Calculated properties

1. Sr2HgGe (Fm-3m): PET-OMAD-S (machine-learned potential) aggregate compressional wave velocity V_P 3.252 km/s, isotropic aggregate V_S 1.956 km/s, Θ_D (elastic) 210.5 K